## LuNi$_4$C (space group P6/mmm)
r2SCAN results
remark: the magnetic order is undecided
net magnetization: 0.05 μB per atom

## C$_5$H$_{10}$O$_3$Se$_2$ (space group P1)
r2SCAN+D4 results
net magnetization: 0.00 μB per atom